Task: estimate the GGA-PBEsol result for CoNb2Si2 [No. 12].
Answer: density of states within about 0.2 eV of the Fermi level 0.547 states/eV per atom, shear modulus (Hill average) 115.7 GPa, Young's modulus (Hill average) 295.2 GPa, Poisson's ratio (Hill average) 0.275, longitudinal speed of sound in a polycrystal 7.212 km/s and transverse speed of sound in a polycrystal 4.016 km/s

Q: What does DFT-LDA give for the (110) surface of IrNiO4 [I41md] (4.4 Å film)?
A: The density of states within about 0.2 eV of the Fermi level is 0.708 states/eV per atom, the spin polarisation near the Fermi level is -4.69 % and the largest spin moment on one atom is 0.261 μB.

Task: estimate the vdW-DF-cx result for L12 Pd3Pu [No. 221].
Answer: density of states within about 0.2 eV of the Fermi level 5.699 states/eV per atom and mean Fermi velocity 0.825 10⁵ m/s

Q: What does r²SCAN give for TaB (tantalum monoboride) [No. 63]?
A: The density of states within about 0.2 eV of the Fermi level is 0.210 states/eV per atom.